Na₈GdGa₅Ge₆O₂₄(BH₄)₂ (#81) | PBE0 | volume 15 Å³/atom
Sc₄Hf₃N₈ (#139) | r2SCAN | density 7.55 g/cm³ | energy above competing phases 115 meV/atom | cohesive energy 6.83 eV/atom | states at Fermi level 0.05 per eV per atom
Pd5ZnSe (P4/mmm) | r2SCAN | formation energy -0.3 eV/atom
Hf₂N₃H₂ (#166) | r²SCAN+D4 | density 9.38 g/cm³ | energy above competing phases 67 meV/atom | states at Fermi level 0.13 per eV per atom